Calculated properties

Cl diffusion along the Σ19 (331)[1-10] symmetric tilt grain boundary in fcc Cu by PBEsol (remark: the same calculation in r2SCAN missed its lab check) -> diffusion barrier of the Cl_CuV_Cu pair along [1-10] 0.84 eV, diffusion barrier of the Cl_CuV_Cu pair along [11-6] 0.86 eV, activation energy for migration of the Cl interstitial or interstitialcy along [1-10] 0.22 eV, activation energy for migration of the Cl interstitial or interstitialcy along [11-6] 0.91 eV